First-principles data

| Compound | Method | Remark | Result |
|---|---|---|---|
| Si (110) covered by Mo3Si, with interfacial Ga | r2SCAN with HSE06 band edges | this method failed its lab check | n-type Schottky barrier 0.53 eV; p-type Schottky barrier 0.59 eV |
| La (0001) (P6_3/mmc)/GaP (111)B (F-43m) | r2SCAN+rVV10 with HSE06 band edges | this method failed a lab check: a barrier's change between two metals on one substrate | n-type Schottky barrier 1.33 eV; p-type Schottky barrier 0.88 eV |
| monolayer MoS2 on Ti2CCl2 | r2SCAN+rVV10 with HSE06 band edges | this method failed a lab check: a barrier's change between two contacts, against spectra | n-type Schottky barrier 0.562 eV; p-type Schottky barrier 1.515 eV |
| GaAs (001) covered by Sc3Si5 | r2SCAN with HSE06 band edges | this method failed a lab check: a barrier's change between two contacts on one III–V crystal; this method failed a lab check: a barrier's change between two nitrides or other such compounds on Si or Ge | n-type Schottky barrier 0.35 eV; p-type Schottky barrier 0.87 eV |
| AuZn (110) (Pm-3m)/CdSe (110) (F-43m) | r2SCAN+rVV10 with HSE06 band edges | this method failed a lab check: a barrier's change between two metals on one substrate | n-type Schottky barrier 0.20 eV; p-type Schottky barrier 1.19 eV |
| La5Si3 on Si(111), with segregated O | r2SCAN with HSE06 band edges | this method failed its lab check | n-type Schottky barrier 0.50 eV; p-type Schottky barrier 0.62 eV |
| Fm-3m Au(111) on Cmcm InPO4(011) | r2SCAN+rVV10 with HSE06 band edges | this method failed a lab check: a barrier's change between two metals on one substrate | n-type Schottky barrier 1.83 eV; p-type Schottky barrier 2.70 eV |
| a-La0.5Si0.5O1.5N0.17/MoTe2 monolayer | r2SCAN with hybrid band edges | a learned potential made the glass; this method failed its lab check | conduction-band offset ΔEc (La0.5Si0.5O1.5N0.17 relative to MoTe2) 2.622 eV; valence-band offset ΔEv (hole barrier) 1.726 eV |
| Si (111) covered by Pd3P | r2SCAN with HSE06 band edges | this method failed its lab check | n-type Schottky barrier 0.64 eV; p-type Schottky barrier 0.48 eV |
| Fm-3m HoS(100) on Pbam Bi2Al4O9(010) | r2SCAN+rVV10 with HSE06 band edges | this method failed a lab check: a barrier's change between two metals on one substrate; 4f levels left out | n-type Schottky barrier 0.65 eV; p-type Schottky barrier 3.21 eV |
| Ga (010) on La-terminated X1 oxyorthosilicate-structured La2SiO5 (010) | r2SCAN+rVV10 with HSE06 band edges | - | n-type Schottky barrier 2.48 eV |
| Rh3Te2 on O-terminated diamond(001) | r2SCAN with HSE06 band edges | this method failed its lab check | n-type Schottky barrier 2.85 eV; p-type Schottky barrier 2.45 eV |
| TiAlN2 (001) (P4/mmm) [rock salt (100)]/CuBS2 (101) (I-42d) | r2SCAN+rVV10 with HSE06 band edges | this method failed a lab check: a barrier's change between two metals on one substrate | n-type Schottky barrier 1.26 eV; p-type Schottky barrier 1.48 eV |
| Ni2In3 (10-10) (P-3m1)/Ca5P3O12F (11-20) (P6_3/m) | r2SCAN+rVV10 with HSE06 band edges | this method failed a lab check: a barrier's change between two metals on one substrate | n-type Schottky barrier 3.38 eV; p-type Schottky barrier 4.16 eV |
| Hf3Ge2 (111) (P4/mbm)/As2Te3 (100) (C2/m) | r2SCAN+rVV10 with HSE06 band edges | this method failed a lab check: a barrier's change between two metals on one substrate | n-type Schottky barrier 0.21 eV; p-type Schottky barrier 0.46 eV |
| In (101) (I4/mmm)/GeSe (100) (Pnma) | r2SCAN+rVV10 with HSE06 band edges | this method failed a lab check: a barrier's change between two metals on one substrate | n-type Schottky barrier 0.55 eV; p-type Schottky barrier 0.78 eV |
| O-terminated diamond (001) covered by α-FeSi2 | r2SCAN with HSE06 band edges | this method failed its lab check | n-type Schottky barrier 3.58 eV; p-type Schottky barrier 1.72 eV |
| amorphous In0.7B0.3O1.09N0.27 on 4H-SiC | r2SCAN with hybrid band edges | a learned potential made the glass; this method failed a lab check: barrier for electrons | conduction-band offset ΔEc (In0.7B0.3O1.09N0.27 relative to 4H-SiC) -1.648 eV |
| a-Y0.8Zr0.2O1.16N0.29/4H-SiC | r2SCAN with hybrid band edges | a learned potential made the glass; this method failed a lab check: barrier for electrons | conduction-band offset ΔEc (Y0.8Zr0.2O1.16N0.29 relative to 4H-SiC) -0.261 eV |
| AuSn (10-10) (P6_3/mmc)/BaTiO3 (100) (Amm2) | r2SCAN+rVV10 with HSE06 band edges | this method failed a lab check: a barrier's change between two metals on one substrate | n-type Schottky barrier 0.20 eV; p-type Schottky barrier 3.31 eV |
| β-Ga2O3 (001) covered by NbRh | r2SCAN with HSE06 band edges | this method failed its lab check | n-type Schottky barrier -0.07 eV; p-type Schottky barrier 4.25 eV |
| Fm-3m YB12(100) on I41/a CaZnF4(001) | r2SCAN+rVV10 with HSE06 band edges | this method failed a lab check: a barrier's change between two metals on one substrate | n-type Schottky barrier 0.60 eV; p-type Schottky barrier 7.22 eV |
| Si (001) covered by ErPt2 | r2SCAN with HSE06 band edges | this method failed its lab check; 4f levels left out | n-type Schottky barrier 0.62 eV; p-type Schottky barrier 0.50 eV |
| SrTl (110) (Pm-3m)/SrAgP (10-10) (P6_3/mmc) | r2SCAN+rVV10 with HSE06 band edges | this method failed a lab check: a barrier's change between two metals on one substrate | n-type Schottky barrier 0.79 eV; p-type Schottky barrier 0.15 eV |